First-principles data

At the HSE03+SOC level, Ni1 Ru1 Sc2 (Fm-3m) shows a density of states within about 0.2 eV of the Fermi energy of 0.305 states/eV per atom and an average electron speed at the Fermi level of 5.165 10⁵ m/s.
According to GW (G0W0@r²SCAN), Cu1 O1 S1 Sc1 (R-3m) has a theoretical band-gap energy of 2.40 eV.
At the DFT-PBEsol level, Al2 Mg1 Se4 (I422) shows a harmonic mean of the directional hole effective masses of 0.673 mₑ.
According to PET-OMat-S (machine-learned potential), Ag1 Ti1 Zr4 (P4/mmm) has a c44 of 53.61 GPa, a νH of 0.338, a polycrystalline longitudinal sound velocity of 4.503 km/s, a transverse acoustic velocity vT in polycrystalline form of 2.228 km/s and a Debye temperature ΘD from the average sound velocity of 268.9 K.